Calculated properties

dissociation of adsorbed CH₂ into adsorbed CH and adsorbed H on the Si-terminated (011) surface of IrSi (b < a < c setting) precovered with 7.6 Si per nm², 1.57 nm² cell
functional: rev-vdW-DF2
remark: not checked against measurements
reaction energy (each species adsorbed separately): -0.45 eV

CH₃CH₂OH* → CH₂CH₂OH* + H* on acac-precovered Ru(0001) (2.5 acac/nm²), 1.59 nm² cell, acac: acetylacetonate
functional: rev-vdW-DF2
remark: not checked against measurements
reaction energy (each species adsorbed separately): 0.27 eV

cleavage of the Al–CH₃CH(CH₂)CH₃ bond in adsorbed Al(CH₃CH(CH₂)CH₃)F₂, yielding AlF₂* + CH₃CH(CH₂)CH₃*, on Al/Ru-terminated RuAl(110)
functional: optB88-vdW//rev-vdW-DF2
remark: this method puts whole depositions too far uphill
reaction energy (each species adsorbed separately): -0.15 eV

the reaction Ir(MeCp)(chd)* + O* → Ir(cyclo[C(CH2)CHCHCHCH])(chd)* + OH* on Ir(100), chd: 1,3-cyclohexadiene
functional: r²SCAN+rVV10//rev-vdW-DF2
remark: this method puts whole depositions too far uphill; an adsorbate's ring lies on the surface, and has nearly left its metal
reaction energy (each species adsorbed separately): -1.64 eV

amorphous MgAl₂O₄ network, reaction Al-O + HF → Al-F + H-O of one molecule with one Al-O bond, at one 1.73 Å bond picked as typical, with the attacked Al bonded to 4 O, and the leaving O to 2 Al and 2 Mg at angles of 118°, 127° and 130° to the bond
functional: r²SCAN on r²SCAN+rVV10 geometries
remark: the same calculation in r2SCAN+rVV10 missed its lab check on reaction energies; a learned potential made the glass; other bonds change too; the search is unsure in glasses with a metal; the molecule falls apart with no barrier; the attacked bond doesn't fully break
reaction energy (from the free gas and the empty glass, negative if favourable): -0.40 eV

CCCC(C)O* → CCCCC* + O*, Al/Cu-terminated θ-CuAl₂(101)
functional: RPBE//rev-vdW-DF2
remark: not checked against measurements; the surface itself rearranges
reaction energy (each species adsorbed separately): -0.91 eV

NH₃* + I* → NH₂* + HI* step on the (110) surface of CoSi₂ with mixed Co/Si termination
functional: r²SCAN+rVV10//rev-vdW-DF2
remark: not checked against measurements
reaction energy (each species adsorbed separately): 1.09 eV

β-Si3N4(10-10) with 4.5 NH2 and 4.5 NH per nm², etch step (*N)3Si(NH2) + HF(g) + HF(g) → (*N)3SiF + HF(g) + NH3(g) (HF replacing NH2, with a second HF as the proton's relay), 1.32 nm² cell
functional: r²SCAN+rVV10
remark: not checked against measurements
reaction energy (from the separated reactants to the separated products): -1.13 eV
reaction energy (from the separated reactants to the adsorbed products, before desorption): -1.96 eV
desorption energy of both gaseous products: 0.83 eV